amorphous As30Si16Sb11Se43 / r²SCAN+D3 (remark: a learned potential made the glass) / theoretical E_g (without band tails): 1.72 eV
Ga11Ge25Sb13Te51 glass / r²SCAN+D3 (remark: a learned potential made the glass) / theoretical E_g (without band tails): 1.02 eV
Ge10Sb10Se73Si7 glass / HSE06 (remark: a learned potential made the glass) / theoretical E_g (without band tails): 2.20 eV
Ge27Sb25Te48 glass / HSE06 (remark: a learned potential made the glass) / theoretical E_g (without band tails): 1.16 eV
As27Ge18Te55 glass / HSE06 (remark: a learned potential made the glass) / theoretical E_g (without band tails): 1.34 eV
Ga15Ge7Se28.1Si6Te43.9 glass / HSE06 (remark: a learned potential made the glass) / theoretical E_g (without band tails): 1.56 eV
As12Ge33Se55 glass / HSE06 (remark: a learned potential made the glass) / theoretical E_g (without band tails): 1.98 eV
As24Ge11.5Sb10Te54.5 glass / HSE06 (remark: a learned potential made the glass) / theoretical E_g (without band tails): 1.30 eV